Calculated properties

PET-OMAD-S (machine-learned potential) gives ZnBe2Se3 (Cc, No. 9) a volume per atom of 18.5 Å^3/atom.
PBEsol gives RuBaPF (P4/nmm, No. 129) (remark: doubtful) a near-Fermi-level density of states (DOS, window half-width ≈ 0.4 eV) of 0.308 states/eV per atom.
r2SCAN+rVV10 predicts that Na replacing Li in Nb3LiO8 (Cm, No. 8) (1 out of 4) (remark: doubtful: it includes the strain energy of another functional's geometry) has a ΔE_sub of 0.50 eV.
r2SCAN+D3(BJ)-ATM predicts that a neutral Sn-site vacancy in RaB2SnO6 (R-3, No. 148) (relative to the pure elements, supercell of 40 atoms) (remark: doubtful: the cell's symmetry or starting geometry may have kept it from a lower structure) has an E_form of 12.50 eV.